Simulation summary

r²SCAN gives Er on In's site in zinc-blende InAs [F-43m] (neutral) a d(Er–As) for the 4 closest As atoms of 2.74 Å.